vdW-DF2 predicts that an indium substitutional on zinc (In(Zn)) in SrPtZn (space group P6₃/mmc) (substitution level 1/8) (remark: doubtful) has a DOS near EF (about ±0.4 eV) of 0.370 states/eV per atom.
r2SCAN+D3(BJ) predicts that Ti₅In(010) (space group Amm2) (5.9 Å slab) (remark: doubtful: the cells may differ in a second way, such as a distortion that only some of them made, so their differences needn't come from the stated change) has a specific surface energy of 1.94 J m⁻².
PBEsol+DMFT gives BaMn₂PAs (space group I4mm) a largest persistent d-electron local moment in the paramagnet of 1.797 μB and a maximum equal-time d-shell moment of 2.554 μB.
PET-OMat-S (machine-learned potential) predicts that a neutral tellurium vacancy defect (Vac(Te)) (next to 2 Hg and 2 Zn) in PbHgZn₂Te₄ (space group Pmm2) (relative to the pure elements, supercell of 32 atoms) has a formation energy of 1.66 eV.
r2SCAN predicts that a nitrogen substitutional on oxygen (N(O)) in Zr₃Al₂O (space group P4₁32) (substitution level 1/4) has a substitution energy E_sub of 2.05 eV.
HSE06 gives the (110) surface of ZnPo (space group F-43m) (11.1 Å film) a calculated smallest direct gap of 1.354 eV.
LDA predicts that the (001) surface of lanthanum diarsenide (LaAs₂) (space group P2₁/c) (20.3 Å slab) (remark: doubtful: the gap is so narrow that the bands may be crossed or inverted) has a calculated electronic band gap of 0.03 eV.
r2SCAN predicts that Cu₂SnTe₃(100) (space group Imm2) (6.5 Å slab) has a DOS near EF (about ±0.2 eV) of 0.378 states/eV per atom.
r2SCAN predicts that CdPd₈Te₆ (space group Cm) (near pair) has a shortest Cd–Cd distance of 3.087 angstrom.
PBEsol gives Hg₂Al₃GaSe₄ (space group Cm) (remark: doubtful) an atomic volume of 26.6 A^3/atom.
PBEsol predicts that Ag₇In₃(100) (space group C2/m) (21.9 Å slab) has a specific surface energy of 0.90 J m⁻².
SevenNet-l3i5+D3(BJ) (machine-learned potential) predicts that AgHg3BiO6 (space group R-3c) (remark: doubtful: the cell is unstable against strain in DFT) has a C44 of 18.83 GPa, a Poisson's ratio (Hill) of 0.347, a longitudinal sound speed in the polycrystalline material of 2.976 km s⁻¹, a polycrystalline transverse sound velocity of 1.440 km s⁻¹ and a θD from elastic constants of 189.9 K.